crystal & case & functional & remark & ΔE$_{TS}$ relative to the clean surface (gas-phase reference for both) [eV] \\
\hline
reaction MoH2Cp2* → MoH2(cyclo[CCHCHCHCH])(Cp)* + H* on Mo(321) precovered with 10.8 NH per nm² & 1.67 nm² cell & rev-vdW-DF2 & this method missed its lab check on clean surfaces' barriers; it binds differently on the clean surface & 4.63 \\
reaction Rh(EtCp)(chd)* + O* → Rh(cyclo[CH2CHCHCHCHCH])(EtCp)* + OH* on Rh(211) precovered with 7.9 O per nm² & 1.78 nm² cell, chd: 1,3-cyclohexadiene & r2SCAN+rVV10//rev-vdW-DF2 & the same calculation in rev-vdW-DF2 missed its lab check on clean surfaces' barriers; the surface itself rearranges; the layer rearranges into a higher form than its reference, and a lower one may exist; the barrier may be too low, as DFT didn't follow the whole path; the slab's lower magnetic state isn't used; the clean surface's cell may differ in width & 1.80 \\
dissociative step O$_{2}$* → 2 O* on the Ir(211) slab precovered to 1.6 hfac nm⁻² & 1.82 nm² cell, hfac: hexafluoroacetylacetonate & optB88-vdW//rev-vdW-DF2 & the same calculation in rev-vdW-DF2 missed its lab check on clean surfaces' barriers; the clean surface's value is doubtful; the clean surface's cell may differ in width & -0.15 \\